Calculated properties

crystal & space group & method & remark & result \\
\hline
V2W3O14 & P2_1/m & DD-r2SCANH with spin-orbit coupling & - & theoretical band gap 2.85 eV \\
GaAl2Sb3 & I-4m2 & DFT (r2SCAN) & - & cell volume per atom 29.3 Å³/atom \\
ZnTeO4 & P2/c & DFT (r2SCAN) & - & bulk elastic modulus 148 GPa \\
K2Mo3S4 & R-3 & DFT (r2SCAN) & - & cell volume per atom 22.8 Å³/atom \\
MgHf4N5 & I4/m & DFT (r2SCAN) & 96% if the elements aren't told apart & percentage of total facet area from the dominant form in the equilibrium morphology 63 % \\
Ag7Au11In2 & P4mm & DFT (r2SCAN) & - & G 24 GPa; E 67 GPa \\
V7S13 & P-1 & r2SCAN+rVV10 & - & bulk elastic modulus 55 GPa \\
double perovskite Ca2MgTeO6 & - & r2SCAN, quasi-harmonic to first order & - & r2SCAN-calculated average linear thermal expansivity at room temperature 9.5 ×10⁻⁶ K⁻¹; average linear thermal expansion coefficient from 300 to 1000 K calculated with r2SCAN 11.1 ×10⁻⁶ K⁻¹; mode-averaged Grüneisen parameter at room temperature calculated with the r²SCAN functional 1.43; r2SCAN thermal pressure coefficient at room temperature 3.85 MPa/K \\
LiSrCaMg2ScN4 & P2_1/m & hybrid DFT (HSE06) & - & theoretical min. direct gap 2.27 eV; theoretical band gap in the presence of spin-orbit coupling 2.26 eV \\
Cu3In3SnBi2 & P3m1 & DFT (r2SCAN) & - & crystal density 8.56 g/cc; E_hull (compound itself excluded from the hull) 81 meV/atom; crystal binding energy relative to isolated atoms 2.94 eV/atom; DOS at EF 0.37 per eV per atom \\
NaLi13Cu7Sn7 & R3m & r2SCAN+rVV10 & - & bulk elastic modulus 50 GPa \\
NdTa26C27 & Fm-3m & DFT (r2SCAN) & - & G 218 GPa; E 535 GPa \\